DFT results

amorphous SiO₂ surface with an OH density of 4.1 nm⁻², reaction O-H* + APTES → O-Si(OEt)2(C3H8N)* + EtOH (APTES = (3-aminopropyl)triethoxysilane), slab cell with a surface area of 1.45 nm²; r2SCAN+rVV10 (remark: one patch of a glass that a learned potential made; the slab has a lower form); dTS(H–O) of the bond formed in the reaction 1.02 Å; dTS(Si–O) of the bond formed in the reaction 2.31 Å; O–H separation at the saddle point for the bond that breaks 1.51 Å; Si–O separation at the saddle point for the bond that breaks 1.92 Å; lower bound on ν_imag of the transition state 117 cm-1